Simulation summary

| Compound | Space group | System | Method | Largest moment of an atom by r2SCAN+U+V [μB] |
|---|---|---|---|---|
| orthorhombic MgVO3 | Cmcm, no. 63 | element: V | r2SCAN+U+V (U and V by linear response) | 0.75 |